Simulation summary

LiVMoO6 (space group R3) was studied in DD-r2SCANH with spin-orbit coupling, where its theoretical E_g equals 4.17 eV.
AgNO3 (space group P212121) was studied in HSE06+D3, where its theoretical E_g equals 3.94 eV.
Cu3AgSnP10 (space group R3m) was studied in HSE06 hybrid DFT, where its theoretical E_g equals 1.22 eV.
Within HSE06 hybrid DFT, Hf1 Mo6 S8 (space group P1) is found to have a theoretical E_g of 1.22 eV.
W3Mo2Te6S4 (space group P1) was studied in r2SCAN meta-GGA, where its theoretical E_g equals 1.18 eV.
Within HSE06 hybrid DFT, SiP4SeCl2 (space group P21/c) is found to have a theoretical E_g of 1.50 eV.
C4 Si3 (space group Pna21) was studied in HSE06 hybrid DFT, where its theoretical E_g equals 1.35 eV.
Re1 S4 V1 (space group Pmma) was studied in r2SCAN+rVV10, where its theoretical E_g equals 0.62 eV.